Computed values

r2SCAN predicts that Yb2Si5N8 (Cc, #9) has a shear modulus G of 94 GPa and a Young's modulus E of 240 GPa. r²SCAN+rVV10 gives Ag2HgSnTe4 (I-42m) a shear modulus G of 13 GPa and a Young's modulus E of 34 GPa. r2SCAN predicts that Cu3Cd2Ga (P63/mmc, #194) has a shear modulus G of 54 GPa and a Young's modulus E of 140 GPa. PBEsol gives ZrCoSi (P-62m, #189) a shear modulus G of 98 GPa and a Young's modulus E of 249 GPa.